Q: What does DFT-r2SCAN give for an O(i)-H(i) pair in monoclinic hafnium oxide (charge +1, on the O site with 3 Hf at 2.04 to 2.14 Å) (remark: such values missed their lab check)?
A: The initial-state O 1s binding-energy shift from the perfect crystal (one atom 0.8 Å from the defect's centre) is 1.69 eV, the initial-state O 1s binding-energy shift from the perfect crystal (one atom 1.7 Å from the defect's centre) is 2.13 eV, the initial-state O 1s binding-energy shift from the perfect crystal (one atom 2.2 Å from the defect's centre) is 0.20 eV, the initial-state O 1s binding-energy shift from the perfect crystal (one atom 2.7 Å from the defect's centre) is 2.80 eV, the initial-state O 1s binding-energy shift from the perfect crystal (one atom 2.8 Å from the defect's centre) is 0.35 eV and the initial-state O 1s binding-energy shift from the perfect crystal (one atom 3.1 Å from the defect's centre) is 0.24 eV.

Q: What does optB88-vdW//rev-vdW-DF2 give for the reaction Zn(C2H5)(hfac)* → Zn(hfac)* + C2H5* on Ru(0001) (hfac: hexafluoroacetylacetonate) (remark: this method puts whole depositions too far uphill)?
A: The reaction energy (each species adsorbed separately) is -0.20 eV.

Q: What does ωB97M-V//ωB97X-D3(BJ) give for gaseous RhF2(NH2)⁺ (cation of: amidodifluororhodium) (remark: a ground state's spin is unsure)?
A: The ground-state spin multiplicity is 4.

Q: What does r²SCAN+rVV10 with HSE06 band edges give for Al on As's site in α-As2Te3 (space group C2/m) (on the 4i site with 6 Te neighbours at a mean 2.88 Å, with the pure elements as reservoirs) (remark: not checked against measurements)?
A: The formation energy with Fermi level in mid gap is -1.21 eV and the most stable charge with Fermi level in mid gap is 0.00 e.

Q: What does TASK on r²SCAN geometries give for bulk SiGe (F-43m) in which 3.7% of the silicon sites are occupied by bismuth (impurity density 8.7×10²⁰ cm⁻³) (ordered alloy, periodic array of neutral dopants, at the undoped r2SCAN lattice, no spin-orbit coupling) (remark: not checked against measurements)?
A: The number of free electrons per dopant is 1.

Q: What does ωB97X-D3(BJ) give for gaseous GeOBr2⁺ (doublet, cation of: dibromooxogermanium)?
A: The Hirshfeld charge on the Ge atom is 0.67 e, the Hirshfeld charge on the O atom is -0.06 e, the Hirshfeld charge on each Br atom is 0.20 e, the Hirshfeld spin population on the Ge atom is 0.03, the Hirshfeld spin population on the O atom is 0.93 and the Hirshfeld spin population on each Br atom is 0.02.

Task: estimate the DFT-HSE06 result for single hydrogen atom at an oxygen vacancy site in amorphous In-Ga-Zn oxide, cation ratio In:Ga:Zn = 1:1:2 (mean over 4 sites with 2 Ga + 1 Zn around the site) (remark: a learned potential made the glass; not checked against measurements; leaves out levels buried in the valence band; some of its traps are shallow in r2SCAN, and may ionise in a larger cell).
Answer: filled Kohn-Sham defect level relative to the conduction band minimum (charge -1) -1.05 eV

Task: estimate the ωB97X-D3(BJ) result for gaseous FeBr(CO)4 (name: bromotetracarbonyliron).
Answer: Fe-Br distance 2.377 Å, shortest Fe-C distance (center to ligand) 1.822 Å, longest Fe-C distance (center to ligand) 1.881 Å, smallest Br-Fe-C angle 85 degrees, largest Br-Fe-C angle 148 degrees and smallest C-Fe-C angle 93 degrees